Simulation summary

Crystal, System, Method, Remark, Quadrupole coupling C_Q of ¹⁷O [MHz]
reduced-density amorphous InGaZnO4 (ρ = 4.75 g cm⁻³), "O atom (bonded to 1 In, 1 Ga and 1 Zn; 2.98 Å from the defect) at interstitial H (charge -1; as H on metal; nearest metals Ga at 1.6 Å, Zn at 2.1 Å, Ga at 3.2 Å, Zn at 3.4 Å and In at 3.7 Å)", LAK on r²SCAN geometries, such values missed their lab check; a learned potential made the glass; usually not the lowest form at this charge, 3.36